Simulation summary

Within DFT (PBEsol), a (110) surface slab of SrTl (~8 Å thick, outermost Sr replaced by Ba) is found to have a work function of 2.92 eV.
monoclinic PdPtSe3Te(010) (space group #7) (18.0 Å thick film) was studied in DFT (r2SCAN), where its work function equals 4.78 eV.
Within r2SCAN+SOC, orthorhombic Ga2LaPt(001) (space group #63) (8.6 Å thick film) is found to have a work function of 3.87 eV.
The (110) surface of MgAgSn (space group I4/mmm) (6.8 Å film) was studied in r2SCAN+SOC, where its work function equals 4.19 eV.
hexagonal Ba4CuIrZn2(11-20) (space group #187) (4.4 Å thick film) was studied in DFT (PBEsol), where its work function equals 2.54 eV.
Within hybrid DFT (HSE06), a (110) surface slab of AuLa3Rh (thickness: approx. 12 Å, indexing: ordered cell, substitution: Lu for outermost La) is found to have a work function of 3.06 eV.
A (001) surface slab of C5Hf4V (~11 Å thick ({100} of the parent cubic lattice), outermost C replaced by Si) was studied in mBEEF, where its work function equals 4.55 eV.
Within DFT (r2SCAN), monoclinic Ir3Se2Te4(100) (space group #12) (9.7 Å thick film) is found to have a work function of 4.89 eV.
cubic MoPdTiZr(110) (space group #216) (6.8 Å thick film) was studied in DFT (PBEsol), where its work function equals 4.40 eV.
cubic GeIrLa(001) (space group #198) (6.5 Å thick film) was studied in r2SCAN+D3(BJ)-ATM, where its work function equals 3.45 eV.
Within hybrid DFT (HSE06), the (110) surface of V8Mo3 (space group C2/m) (7.9 Å film) is found to have a work function of 4.09 eV.
Within DFT (r2SCAN), tetragonal Au5CuSn4(110) (space group #79) (11.8 Å thick film) is found to have a work function of 4.35 eV.
Within WC, trigonal AlSiTa(0001) (space group #153) (13.5 Å thick film) is found to have a work function of 4.12 eV.
Within DFT (PBEsol), a (010) surface slab of MoTaW2 (thickness: approx. 11 Å, indexing: ordered cell, substitution: Ti for outermost Mo) is found to have a work function of 4.77 eV.
A (110) film of ScPt (about 14 Å thick) was studied in GAM, where its work function equals 3.46 eV.
Within BLYP, monoclinic ordered Mg0.5Cd0.5Te(010) (space group #12) (10.5 Å thick film) is found to have a work function of 4.54 eV.
orthorhombic Au6BiSn3(100) (space group #36) (9.3 Å thick film) was studied in HISS, where its work function equals 4.30 eV.
Within hybrid DFT (HSE06), the (101) surface of MgSc4Al5 (space group P4/mmm) (9.3 Å film) is found to have a work function of 3.66 eV.
A (100) surface slab of Al2Au2Zr (~8 Å thick, outermost Al replaced by Ga) was studied in DFT (r2SCAN) (remark: doubtful: the cells may differ in a second way, such as a distortion that only some of them made, so their differences needn't come from the stated change), where its work function equals 4.32 eV.
orthorhombic Ca2CuNiSn4(110) (space group #38) (7.8 Å thick film) was studied in DFT (r2SCAN), where its work function equals 3.91 eV.
tetragonal Al2Ru5Ta2Ti(110) (space group #123) (8.7 Å thick film) was studied in rev-vdW-DF2, where its work function equals 4.92 eV.
A (001) film of Au2Ag3Zn6 (about 10 Å thick (on the ordered crystal's own axes), with Pt for the outermost Au) was studied in hybrid DFT (HSE06), where its work function equals 4.60 eV.
The (010) surface of Ta2Nb3Ru (space group Cmmm) (6.8 Å film) was studied in BEEF-vdW, where its work function equals 4.66 eV.
Within DFT (r2SCAN), rhombohedral CoIr2Ru2(11-20) (space group #160) (6.7 Å thick film) (remark: doubtful) is found to have a work function of 4.50 eV.
A (110) film of V2Mo (about 11 Å thick, with Nb for the outermost V) was studied in BEEF-vdW, where its work function equals 4.82 eV.
A (111) surface slab of IrRh3 (around 11 Å in thickness) was studied in hybrid DFT (HSE06), where its work function equals 5.16 eV.
Within r2SCAN+SOC, rhombohedral Cu2GaPtSc4(10-10) (space group #166) (5.3 Å thick film) is found to have a work function of 3.46 eV.
The (101) surface of Zr5Te4 (space group I4/m) (10.8 Å film) was studied in DFT (PBEsol), where its work function equals 3.48 eV.
Within DFT (r2SCAN), tetragonal P2Ru4Y(001) (space group #136) (5.6 Å thick film) is found to have a work function of 4.34 eV.
monoclinic Nb2Ti5(001) (space group #15) (5.4 Å thick film) was studied in DFT (r2SCAN) (remark: doubtful: the cells may differ in a second way, such as a distortion that only some of them made, so their differences needn't come from the stated change), where its work function equals 3.56 eV.
hexagonal Co3SnTa2(10-10) (space group #194) (4.3 Å thick film) was studied in r2SCAN+rVV10, where its work function equals 4.20 eV.
A sheet of GaSnTe (space group R-3m) (2 layers) was studied in vdW-DF3-opt1 (remark: doubtful), where its work function equals 4.54 eV.